First-principles data

bare TiN(100), reaction Mo(CO)6 → Mo(CO)5* + CO* at a full inhibitor layer of pyridine (bound by pyridine → C5H4N* + ½ H2; 4.5 per nm²), 1.78 nm² cell | rev-vdW-DF2//r2SCAN+rVV10 (remark: not checked against measurements; from a constrained structure, not a true saddle; its electronic state is in doubt; the inhibitors move aside, over an unknown barrier) | activation barrier from the adsorbed state 4.54 eV
bare Cu(111) slab, reaction Mn(EtCp)2 → C14H17Mn* + H* (by C-H scission; Mn(EtCp)2 = bis(ethylcyclopentadienyl)manganese), 0.88 nm² supercell | optB88-vdW//r2SCAN+rVV10 (remark: r2SCAN+rVV10 missed its lab check on barriers; crowded by its periodic images; includes a change of spin, on which the methods differ by about 1 eV) | activation barrier from the adsorbed state 0.86 eV
a-SiO₂ with an OH site density of 4.1 sites/nm², reaction C4H11O2Si* + H2 → C4H12O2Si + H* at a full inhibitor layer of butyltrihydroxysilane (bound by Si(nBu)(OH)3 + H* → SiC4H11O2* + H2O; 2.8 per nm²), 1.45 nm² supercell | rev-vdW-DF2//r2SCAN+rVV10 (remark: r2SCAN+rVV10 missed its lab check on layers' densities and losses; one patch of a glass that a learned potential made; the slab has a lower form) | activation barrier from the adsorbed state 2.57 eV | ΔETS (vs. separated reactants) 2.48 eV | energy of the adsorbed products relative to the separated reactants 0.80 eV | reaction energy between isolated reactants and isolated products 2.11 eV | energy required to desorb the gaseous product 1.32 eV
amorphous HfO2 with 6.7 OH per nm², reaction C2H6ClOSi* + H* → C2H7ClOSi at a full inhibitor layer of dichlorodimethylsilane (bound by SiMe2Cl2 + H* → SiC2H6Cl* + HCl; 3.3 per nm²), 1.19 nm² cell | r2SCAN+rVV10 (remark: this method missed its lab check on layers' densities and losses; one patch of a glass that a learned potential made; the saddle may be that of another motion) | activation energy barrier 0.78 eV | largest barrier from a minimum on the path itself 0.85 eV
(0001) face of 4H-SiC with a single OH on every outermost silicon, reaction O-H* + Ru(PhEt)(Et-chd) → O-Ru(PhEt)(Et-chd·H)* (Ru(PhEt)(Et-chd) = (1-ethyl-1,4-cyclohexadiene)(ethylbenzene)ruthenium), 0.98 nm² supercell | optB88-vdW//r2SCAN+rVV10 (remark: r2SCAN+rVV10 missed its lab check on barriers; a lower path may exist; crowded by its periodic images; on the hexagonally stacked one of this polytype's two terraces) | activation barrier from the adsorbed state 1.91 eV | ΔETS (vs. separated reactants) 0.76 eV
Si(110), with one H on each top Si atom, reaction Si3H8 → SiH(SiH3)2* + H* (opening one of the surface's Si-Si bonds), 1.25 nm² cell | HSE06-D3(BJ)//r2SCAN+rVV10 (remark: r2SCAN+rVV10 missed its lab check on barriers) | activation barrier from the adsorbed state 2.48 eV | ΔETS (vs. separated reactants) 1.98 eV
β-Si3N4(0001) with 6.0 OH and 6.0 NH per nm², carrying the product of O-H* + Ru(cymene)(chd) → O-Ru(cymene)(chd·H)*, reaction Ru(cymene)(chd·H)* + H2 → Ru(chd·H)(H2)* + cymene, 1.50 nm² cell | ωB97M-V//r2SCAN+rVV10 (remark: not checked against measurements; a lower path may exist; from a constrained structure, not a true saddle; the slab has a lower form) | activation barrier from the adsorbed state 1.56 eV | ΔETS (vs. separated reactants) 1.45 eV
bare Ru(0001) slab, reaction C7H18NSi* + H2O → SiMe3(NEt2) + OH* at a full inhibitor layer of (diethylamino)trimethylsilane (bound by SiMe3(NEt2) → SiC7H18N* + ½ H2; 1.9 per nm²), 1.57 nm² supercell | RPBE//r2SCAN+rVV10 (remark: r2SCAN+rVV10 missed its lab check on layers' densities and losses; includes a rearrangement of the surface) | activation barrier from the adsorbed state 0.96 eV